First-principles data

We ran DFT-PBEsol on the (100) surface of Au3Ag5 (I-4m2) (10.2 Å film) and found that its work function is 4.6 eV.
When neutral antisite Cu on the Au sublattice in AuCu7 (Fm-3m) (32 atoms per supercell) is calculated with SOGGA, the density of states within about 0.4 eV of the Fermi energy is 0.322 states/eV per atom.
We ran DFT-PBEsol on Fe substituting for Pd in Ti2IrPdCu2Al2 (P-4m2) (1 in 4) and found that its ΔE_sub is 0.9 eV.
When TiTa2W8(001) surface (C2/m) (film 13.7 angstroms in thickness) is calculated with r2SCAN+SOC, the surface energy per unit area is 3.8 J/m^2.
When Ag4PdSn (C2) is calculated with DFT-r2SCAN, the density ρ is 10.30 g/cm^3, the mean NN distance is 2.817 angstrom, the length of lattice vector a is 8.874 angstrom, the cell length b is 5.072 angstrom, the cell length c is 5.426 angstrom and the ∠(a, c) of the conventional cell is 119.9 °.
When Pd4Al (P213) is calculated with DFT-PBEsol, the mean atomic volume is 14 Å^3/atom.
When neutral interstitial H in Sr2InAs2 (Cc) (30 atoms per supercell) is calculated with DFT-r2SCAN, the maximum host-atom displacement is 1.276 angstrom.
We ran TM on Hf substituting for Zr (6-fold site) in Zr3Ge2 (P4/mbm) (16.7% Hf) and found that its density of states within about 0.4 eV of the Fermi energy is 0.711 states/eV per atom.
When CsAlTe2 (I4/mcm) is calculated with DFT-PBEsol, the theoretical band-gap energy is 1.8 eV.
We ran optB88-vdW on AgCuAl2Se4 (Amm2) (remark: doubtful: it includes the strain energy of another functional's geometry) and found that its formation energy is -0.6 eV per atom.
When neutral antisite W on the Mo sublattice in ordered ZrW0.5Mo0.5C2 (P2/m) (32 atoms per supercell) is calculated with DFT-PBEsol, the density of states within about 0.4 eV of the Fermi energy is 0.304 states/eV per atom.
We ran DFT-r2SCAN on SrNiGe2 (R-3m) and found that its density of states within about 0.2 eV of the Fermi energy is 0.309 states/eV per atom and its ⟨v_F⟩ is 6.944 10⁵ m/s.
We ran DFT-PBEsol on Ag3Sn(0001) surface (P63/mmc) (film 9.5 angstroms in thickness) and found that its surface energy per unit area is 0.8 J/m^2.
When ordered Cd0.8Hg0.2O(001) surface (I4/m) (film 9.4 angstroms in thickness) is calculated with DFT-PBEsol (remark: doubtful: the average over energy may be far from the value at the Fermi level itself, and can even change the other way), the density of states within about 0.2 eV of the Fermi energy is 0.311 states/eV per atom.
When a neutral As self-interstitial in YPtAs (P63/mmc) (pure-element reservoirs, 36-atom supercell) is calculated with DFT-PBEsol (remark: doubtful), the defect formation enthalpy ΔH_f is 1.0 eV.
When a Mg atom occupying an In lattice site in InSiTe3 (P-31m) (1 in every 6 substituted) is calculated with DFT (LDA), the theoretical widest DOS gap near the Fermi level E_F is 0.296 eV and the theoretical energy gap between occupied and unoccupied states is 0.000 eV.
When PtAgCu3 (I4mm) is calculated with r2SCAN+D3(BJ), the density of states within about 0.4 eV of the Fermi energy is 0.327 states/eV per atom.
We ran DFT-r2SCAN on Ca2VO4(010) surface (Pbam) (film 9.2 angstroms in thickness) and found that its EA is 1.8 eV.
When an Al atom occupying a W lattice site in tetragonal WO3 (P4/ncc) (1 in every 8 substituted) is calculated with DFT-PBEsol (remark: doubtful: the cell isn't fully relaxed), the net μ_spin per cell is 3 μB and the maximum local spin moment is 0.804 μB.
We ran AM05 on a Te atom occupying a W lattice site in Ba3W2O9 (R-3c) (1 in every 4 substituted) (remark: doubtful: it includes the strain energy of another functional's geometry) and found that its ΔE_sub is 4.6 eV.
When a Te atom occupying a Nb lattice site in ferroelectric LiNbO3 (R3c) (Te doping level: 7.14%) is calculated with SCAN, the net μ_spin per cell is 1 μB and the maximum local spin moment is 0.215 μB.
When CaY2Au2ZnIn3 (Imm2) is calculated with DFT-HSE06, the density of states within about 0.4 eV of the Fermi energy is 0.342 states/eV per atom.
When HfNb2C3 (P-3m1) is calculated with DFT-r2SCAN, the length of lattice vector a is 3.207 angstrom and the cell length c is 7.838 angstrom.
When Cs substituting for K in KNaTa2O6 (Fm-3m) (1 in 4) is calculated with SCAN (remark: doubtful: it includes the strain energy of another functional's geometry), the ΔE_sub is 1.8 eV.